Compound	Symmetry	Case	Method	Remark	Result
diffusion of the pair of substitutional In and a vacancy on Al sites along the Σ3 (112)[1-10] symmetric tilt grain boundary in L12 Al3Sc	-	-	DFT (r2SCAN)	not checked against measurements	[11̄0] migration barrier 1.25 eV; [111̄] migration barrier 1.26 eV; lowest activation energy for migration along the boundary minus that in the bulk 0.11 eV; migration barrier in the easiest direction minus the bulk's, plus the segregation energy -0.42 eV
the aqueous half-reaction [WO2Cl2(H2O)2] + e⁻ ⇌ [WOCl2(OH)2(H2O)]⁻	-	-	PBE0-D3(BJ)/SMD//B3LYP-D4 with 12 explicit outer waters	the method's mean absolute error on like measurements is 0.19 V	standard reduction potential E° versus the standard hydrogen electrode -0.05 V
gas-phase reaction Ti(N(CH3)2)4 + SiH3NHSiH3 → Ti(N(SiH3)2)(N(CH3)2)3 + HN(CH3)2	-	second reactant: a molecular model of an imide bridge; surface modeled: silicon nitride	transition-state theory with Eckart tunneling on r2SCAN-D4//ωB97X-D3(BJ)	not checked against measurements; one step's saddle wasn't found in DFT	log10(k∞/cm³ molecule⁻¹ s⁻¹) at 100 °C -20.4; log10(k∞/cm³ molecule⁻¹ s⁻¹) at 200 °C -19.5; log10(k∞/cm³ molecule⁻¹ s⁻¹) at 300 °C -18.8; log10(k∞/cm³ molecule⁻¹ s⁻¹) at 400 °C -18.4
tungstenite (tungsten disulfide)	P6₃/mmc	Hᵢ-N_S complex, 2H polytype, at the measured lattice, charge 0, C3v symmetry, local vibrational mode: the 2nd highest of 4, a bend or wag of H across its bond to N, 2-fold degenerate	DFT (PBEsol)	-	harmonic frequency 875 cm^-1
monoclinic hafnium oxide	-	N_O-Ba_Hf complex, energetically preferred configuration in each charge state	hybrid DFT (HSE06)	the supercell may bias an open shell's anisotropy; not checked against measurements	Fermi level above EV at which the stable charge state changes between +3 and +2, for a hydrostatic volume change of -1.5% 1.241 eV; Fermi level above EV at which the stable charge state changes between +3 and +2, for a hydrostatic volume change of +1.5% 1.329 eV; Fermi level above EV at which the stable charge state changes between +3 and +2, with -2% biaxial strain in the (001) plane 1.311 eV; Fermi level above EV at which the stable charge state changes between +3 and +2, with +2% biaxial strain in the (001) plane 1.296 eV; ε(+3/+2) − E_VBM under [100] uniaxial stress at -1% strain 1.311 eV; ε(+3/+2) − E_VBM under [100] uniaxial stress at +1% strain 1.251 eV
SiO₂(0001) (α-quartz) slab with a bare, siloxane-closed surface and 7.0 HF per nm² added	-	recoil ejection of H2O from the surface, 1.44 nm² cell at 0 K, H₂O (no covalent bonds to the surface, O 0.60 Å under the highest atom) kicked as a whole along the outward normal	PBEsol on r2SCAN geometries	not checked against measurements	single-point removal energy of neutral H₂O with no geometry optimization 0.82 eV
an extra Co atom in amorphous Nb2O5	-	charge 0, mean over cells	PBEsol on r2SCAN geometries	not checked against measurements; a learned potential made the glass; charge or spin leaves the guest in some cells; an electronic state is unsure	ΔE‡ for 10 Å migration from the lowest-energy site 1.39 eV
bulk AlSb (F-43m) in which 1.56% of the aluminum sites are occupied by magnesium (impurity density 2.7×10²⁰ cm⁻³)	-	ordered neutral dopants, r2SCAN+rVV10 lattice parameters of the pristine host, spin-orbit coupling neglected	TASK on r2SCAN geometries	not checked against measurements	L-valley offset from the conduction band edge in the undoped material 0.373 eV; conduction valley shift (EL − Ec)_doped − (EL − Ec)_undoped -0.003 eV; energy separation of the Γ valley from the lowest conduction band minimum in the undoped crystal 0.956 eV; dopant-induced change in the offset of the zone-center conduction valley from the band edge -0.041 eV
CH₃OH on Ru(0001) with 1.3 cod nm⁻² preadsorbed	-	1.59 nm² cell, cod: 1,5-cyclooctadiene	rev-vdW-DF2	-	d_min(O–Ru), adsorbate O to surface Ru 2.30 Å; d_C–H of the adsorbed species 1.10 Å; d_C–O of the adsorbed species 1.45 Å; d_O–H of the adsorbed species 0.99 Å
O atom adsorbed on Mo(110) at a PF₃ precoverage of 3.6 nm⁻²	-	surface cell area 1.12 nm²	rev-vdW-DF2	-	adsorbate net charge from Bader charge analysis -1.06 e; adsorption-induced work function shift Δφ 0.19 eV; largest harmonic frequency of the adsorbed species 496 cm^-1
cubic diamond (carbon)	-	N_C, M_tot = 1 μ_B at q = 0, M_tot = 0 μ_B at q = -1	HSE06 + one-dimensional multiphonon theory	such values missed their lab check badly, and real capture can be far faster	electron-capture cross section of the 0 charge state at 300 K, direct multiphonon process 4e-16 cm²; electron-capture cross section of the 0 charge state at 150 K, direct multiphonon process 5.3e-16 cm²; electron-capture cross section of the 0 charge state at 450 K, direct multiphonon process 3.7e-16 cm²; direct multiphonon rate coefficient for electron capture at T = 300 K into the defect with initial charge q = 0 6.7e-09 cm³/s; activation energy of the electron capture cross-section near 300 K, charge state 0 -0.01 eV
B-substituted R3m InGaZnO₄ (Zn-site fraction 6.25%, dopant density 7.7×10²⁰ cm⁻³)	-	crystalline, Ga and Zn in distinct layers, ordered neutral dopants, lattice constants fixed at pristine r2SCAN values, dopant site symmetry m, SOC neglected	TASK on r2SCAN geometries	not checked against measurements; another form is close in energy, and other methods may prefer it	number of conduction electrons per impurity atom 1